crystal, space group, measured, method, highest spin moment of any atom [μB]
KFeSe2, C2, "KFeSe2 (C2/c): ordered moment 3 μB (for Fe, moment perpendicular to chain)", r²SCAN+rVV10, 3.334